Computed values

LAK on r2SCAN geometries predicts that an In atom (bonded to 5 O and 1 H; to 6 O without the defect; 2.20 Å from the defect) at interstitial H (charge -1; as H on metal; nearest metals In at 2.1 Å, In at 2.2 Å, In at 2.4 Å, In at 2.5 Å and In at 3.2 Å) in In2O3 in the amorphous state (remark: such values missed their lab check, which had only other elements; a learned potential made the glass; usually not the lowest form at this charge; includes a lasting rearrangement of the glass) has a ¹¹⁵In quadrupolar coupling constant C_Q of -195 MHz.
HSE06 on r2SCAN geometries predicts that an In atom (bonded to 5 O; to 6 O without the defect; 3.98 Å from the defect) at an O vacancy (charge 0; the missing O was bonded to 2 In and 1 Ga; nearest metals Ga at 1.5 Å, In at 1.9 Å, In at 2.4 Å, In at 3.2 Å and Ga at 3.3 Å) in amorphous In-Ga-O with In:Ga = 2:1 (remark: such values missed their lab check, which had only other elements; a learned potential made the glass) has a ¹¹⁵In quadrupolar coupling constant C_Q of 270 MHz.
LAK on r2SCAN geometries predicts that an In atom (bonded to 5 O and 1 H; to 5 O without the defect; 1.89 Å from the defect) at interstitial H (charge -1; as H on metal; nearest metals Zn at 1.6 Å, In at 1.9 Å, Zn at 2.4 Å, Zn at 2.5 Å and Ga at 2.9 Å) in a-InGaZnO (In:Ga:Zn = 2:1:3) (remark: such values missed their lab check, which had only other elements; a learned potential made the glass; usually not the lowest form at this charge) has a ¹¹⁵In quadrupolar coupling constant C_Q of -183 MHz.
r2SCAN meta-GGA predicts that an In atom (bonded to 5 O; to 6 O without the defect; 2.30 Å from the defect) at an O vacancy (charge +2; the missing O was bonded to 2 In and 1 Ga; nearest metals In at 2.2 Å, In at 2.3 Å, Ga at 2.8 Å, Ga at 3.3 Å and Ga at 3.5 Å) in amorphous In-Ga oxide (In:Ga = 1:2) (remark: such values missed their lab check, which had only other elements; a learned potential made the glass; includes a lasting rearrangement of the glass) has a ¹¹⁵In quadrupolar coupling constant C_Q of 252 MHz and an EFG asymmetry parameter η of 0.81.
LAK on r2SCAN geometries gives an In atom (bonded to 6 O; 3.99 Å from the defect) at an O vacancy holding one H (charge -1; as H on metal; the missing O was bonded to 2 In and 2 Zn; nearest metals Zn at 1.8 Å, In at 1.9 Å, In at 1.9 Å, Zn at 2.5 Å and Zn at 3.1 Å) in amorphous In-Ga-Zn oxide (In:Ga:Zn = 5:1:6) (remark: such values missed their lab check, which had only other elements; a learned potential made the glass; the structure isn't a minimum in HSE06; metals trap two of the electrons, and in HSE06 such forms are almost never as stable as charge +1) a ¹¹⁵In quadrupolar coupling constant C_Q of -145 MHz.
HSE06 on r2SCAN geometries predicts that an In atom (bonded to 5 O; to 6 O without the defect; 2.22 Å from the defect) at an O vacancy (charge 0; the missing O was bonded to 1 In and 3 Zn; nearest metals Zn at 1.7 Å, Zn at 1.8 Å, In at 2.2 Å, Zn at 2.7 Å and In at 3.0 Å) in amorphous In-Zn-O with In:Zn = 1:2 (remark: such values missed their lab check, which had only other elements; a learned potential made the glass; it may ionize in a larger cell; includes a lasting rearrangement of the glass) has a ¹¹⁵In quadrupolar coupling constant C_Q of -122 MHz.
LAK on r2SCAN geometries predicts that an In atom (bonded to 6 O at 2.11 to 2.40 Å) in amorphous In-Zn-O with In:Zn = 5:1 (defect-free, quenched sample 5) (remark: such values missed their lab check, which had only other elements; a learned potential made the glass) has a ¹¹⁵In quadrupolar coupling constant C_Q of 217 MHz.
HSE06 on r2SCAN geometries predicts that an In atom (bonded to 6 O; 3.52 Å from the defect) at an O vacancy with one H 3.2 Å away (charge -1; as H on metal; the missing O was bonded to 2 In, 1 Ga and 1 Zn; the metals nearest to the vacant site are Ga at 1.5 Å, In at 1.9 Å, In at 2.1 Å, Ga at 3.7 Å and In at 3.8 Å) in amorphous In-Ga-Zn oxide (In:Ga:Zn = 4:1:1) (remark: such values missed their lab check, which had only other elements; a learned potential made the glass; it may ionize in a larger cell; metals trap two of the electrons, and in HSE06 such forms are almost never as stable as charge +1; includes a lasting rearrangement of the glass) has a ¹¹⁵In quadrupolar coupling constant C_Q of 100 MHz.
r2SCAN meta-GGA predicts that an In atom (bonded to 5 O; to 6 O without the defect; 2.61 Å from the defect) at an O vacancy holding one H (charge +1; as H on metal; the missing O was bonded to 4 In; nearest metals In at 1.9 Å, In at 2.1 Å, In at 2.4 Å, In at 2.6 Å and In at 3.3 Å) in amorphous In-Zn-O with In:Zn = 2:1 (remark: such values missed their lab check, which had only other elements; a learned potential made the glass; the sign means little, as η is near 1) has a ¹¹⁵In quadrupolar coupling constant C_Q of -200 MHz and an EFG asymmetry parameter η of 0.95.
LAK on r2SCAN geometries predicts that an In atom (bonded to 5 O; 3.19 Å from the defect) at an O vacancy (charge +2; the missing O was bonded to 2 In, 1 Ga and 1 Zn; nearest metals In at 2.1 Å, Ga at 2.2 Å, In at 2.3 Å, Zn at 2.6 Å and In at 3.2 Å) in a-InGaZnO (In:Ga:Zn = 2:3:1) (remark: such values missed their lab check, which had only other elements; a learned potential made the glass) has a ¹¹⁵In quadrupolar coupling constant C_Q of 239 MHz.
LAK on r2SCAN geometries predicts that an In atom (bonded to 6 O; 3.66 Å from the defect) at interstitial H (charge -1; as a hydroxyl; nearest metals Zn at 2.2 Å, Ga at 2.2 Å, In at 2.7 Å, Zn at 2.8 Å and Ga at 3.1 Å) in a-InGaZnO (In:Ga:Zn = 1:2:1) (remark: such values missed their lab check, which had only other elements; a learned potential made the glass; metals trap two of the electrons, and in HSE06 such forms are almost never as stable as charge +1) has a ¹¹⁵In quadrupolar coupling constant C_Q of -108 MHz.
LAK on r2SCAN geometries predicts that an In atom (bonded to 5 O; 3.53 Å from the defect) at an O vacancy holding two H (charge +2; as one H on metal and a hydroxyl; the missing O was bonded to 3 Ga; nearest metals Ga at 1.8 Å, Ga at 2.1 Å, Ga at 2.1 Å, Ga at 3.1 Å and Ga at 3.6 Å) in amorphous In-Ga-O with In:Ga = 1:5 (remark: such values missed their lab check, which had only other elements; a learned potential made the glass; the sign means little, as η is near 1) has a ¹¹⁵In quadrupolar coupling constant C_Q of 272 MHz.
HSE06 on r2SCAN geometries gives an In atom (bonded to 5 O; 3.92 Å from the defect) at an O vacancy (charge 0; the missing O was bonded to 1 In and 2 Ga; nearest metals Ga at 1.1 Å, Ga at 1.7 Å, In at 2.6 Å, In at 3.0 Å and Zn at 3.3 Å) in a-InGaZnO (In:Ga:Zn = 2:1:1) (remark: such values missed their lab check, which had only other elements; a learned potential made the glass) a ¹¹⁵In quadrupolar coupling constant C_Q of -82 MHz.
r2SCAN meta-GGA predicts that an In atom (bonded to 6 O; 3.93 Å from the defect) (the lower in coupling of 2 such) at an O vacancy with one H 2.8 Å away (charge -1; as H on metal; the missing O was bonded to 2 In, 1 Ga and 1 Zn; the metals nearest to the vacant site are In at 1.5 Å, In at 2.1 Å, Zn at 2.2 Å, Ga at 2.2 Å and Ga at 3.4 Å) in amorphous In-Ga-Zn oxide (In:Ga:Zn = 3:1:2) (remark: such values missed their lab check, which had only other elements; a learned potential made the glass; metals trap two of the electrons, and in HSE06 such forms are almost never as stable as charge +1) has a ¹¹⁵In quadrupolar coupling constant C_Q of 237 MHz and an EFG asymmetry parameter η of 0.42.
r2SCAN with semicore states predicts that an In atom (bonded to 5 O at 2.08 to 2.27 Å) in a-InGaZnO (In:Ga:Zn = 3:1:1) (defect-free, quenched sample 5) (remark: such values missed their lab check, which had only other elements; a learned potential made the glass) has a ¹¹⁵In quadrupolar coupling constant C_Q of -206 MHz.
LAK on r2SCAN geometries predicts that an In atom (bonded to 5 O at 2.04 to 2.44 Å) in amorphous In-Ga-O with In:Ga = 3:1 (defect-free, quenched sample 8) (remark: such values missed their lab check, which had only other elements; a learned potential made the glass) has a ¹¹⁵In quadrupolar coupling constant C_Q of 221 MHz.
r2SCAN with semicore states gives an In atom (bonded to 6 O at 2.07 to 2.48 Å) (the higher in coupling of 2 such) in a-InGaZnO (In:Ga:Zn = 10:1:1) (defect-free, quenched sample 6) (remark: such values missed their lab check, which had only other elements; a learned potential made the glass; the sign means little, as η is near 1) a ¹¹⁵In quadrupolar coupling constant C_Q of 208 MHz.
LAK on r2SCAN geometries predicts that an In atom (bonded to 6 O; 3.65 Å from the defect) at an O vacancy holding one H (charge -1; as H on metal; the missing O was bonded to 1 In, 1 Ga and 2 Zn; nearest metals In at 1.7 Å, Zn at 2.1 Å, Zn at 2.2 Å, Ga at 2.6 Å and Ga at 3.5 Å) in amorphous In-Ga-Zn oxide (In:Ga:Zn = 1:1:2) (remark: such values missed their lab check, which had only other elements; a learned potential made the glass; metals trap two of the electrons, and in HSE06 such forms are almost never as stable as charge +1) has a ¹¹⁵In quadrupolar coupling constant C_Q of 177 MHz.
r2SCAN with semicore states predicts that an In atom (bonded to 5 O at 2.08 to 2.28 Å) in amorphous In-Zn-O with In:Zn = 1:5 (defect-free, quenched sample 3) (remark: such values missed their lab check, which had only other elements; a learned potential made the glass) has a ¹¹⁵In quadrupolar coupling constant C_Q of 388 MHz.
r2SCAN with semicore states predicts that an In atom (bonded to 5 O at 2.06 to 2.16 Å) in a-InGaZnO (In:Ga:Zn = 3:2:1) (defect-free, quenched sample 6) (remark: such values missed their lab check, which had only other elements; a learned potential made the glass) has a ¹¹⁵In quadrupolar coupling constant C_Q of 182 MHz.
r2SCAN meta-GGA predicts that an In atom (with a share of the trapped electrons; neighbours O at 2.11, 2.11 and 2.18 Å; nearest metal Zn at 2.90 Å; 1.37 Å from the defect) at an O vacancy (charge 0; the missing O was bonded to 2 In and 2 Zn; nearest metals In at 1.4 Å, Zn at 1.7 Å, In at 2.6 Å, Zn at 2.7 Å and Zn at 3.0 Å) in amorphous In-Zn-O with In:Zn = 1:1 (remark: such values missed their lab check, which had only other elements; a learned potential made the glass; it may ionize in a larger cell) has a ¹¹⁵In quadrupolar coupling constant C_Q of 384 MHz and an EFG asymmetry parameter η of 0.26.
LAK on r2SCAN geometries predicts that an In atom (bonded to 5 O; 3.22 Å from the defect) at interstitial H (charge +1; as a hydroxyl; nearest metals In at 2.6 Å, In at 2.7 Å, Ga at 2.7 Å, In at 2.8 Å and In at 3.0 Å) in amorphous In-Ga-Zn oxide (In:Ga:Zn = 2:1:2) (remark: such values missed their lab check, which had only other elements; a learned potential made the glass) has a ¹¹⁵In quadrupolar coupling constant C_Q of -236 MHz.
HSE06 on r2SCAN geometries predicts that an In atom (bonded to 6 O; 3.28 Å from the defect) at an O vacancy holding one H (charge +1; as H on metal; the missing O was bonded to 1 In, 1 Ga and 2 Zn; nearest metals Zn at 1.9 Å, Zn at 1.9 Å, In at 2.2 Å, Ga at 2.5 Å and Ga at 3.6 Å) in a-InGaZnO (In:Ga:Zn = 1:4:1) (remark: such values missed their lab check, which had only other elements; a learned potential made the glass; the sign means little, as η is near 1) has a ¹¹⁵In quadrupolar coupling constant C_Q of 268 MHz.